[PBEsol ΔSCF on HSE06 geometries] SiO2 layer on the 4H-SiC(11-20) surface, Si atom (bonded to 1 O at 1.67 Å and 3 C at 1.81 to 1.92 Å; 1.8 Å from the defect's centre; 0.8 Å into the 4H-SiC from the interface) at a C dangling bond (backed by three Si) (charge -1; 0.8 Å into the 4H-SiC from the interface) in a stack (remark: atoms' shifts narrowly missed their lab check; one small model of the interface; the frozen core made Si's shifts 12% too large in test molecules): core-level Si 2p binding-energy shift (relative to the same atom without the defect) = -0.94 eV, initial-state part of the Si 2p shift (relative to the same atom without the defect) = -0.89 eV, final-state (screening) part of the Si 2p shift (relative to the same atom without the defect) = -0.05 eV